- α-aluminium oxide, C-on-O substitution paired with a N-on-O substitution, charge +2, spin 1/2, about C1 symmetry, nucleus: Al with 5 O at 1.86 to 2.00 Å and 1 N at 1.96 Å, 2.86 Å from the atom with the most spin: PBEsol on HSE06 geometries (remark: the isotropic part lacks core polarization) isotropic ²⁷Al hyperfine coupling a 33.7 MHz, axial ²⁷Al hyperfine coupling b (A∥ = a + 2b) 2.44 MHz